First-principles data

We ran rev-vdW-DF2 on solid Ta(tBu-amd)2(NtBu)Br (disordered molecular crystal modeled as ordered, space group P21/c, 4 formula units in the primitive cell) and found that its average Ta–Br bond length is 2.595 Å, its average Ta–N bond length is 2.139 Å, its closest approach of carbon and hydrogen atoms in different molecules is 2.75 Å, its closest approach of bromine and hydrogen atoms in different molecules is 2.84 Å and its shortest intermolecular H···H distance is 2.25 Å.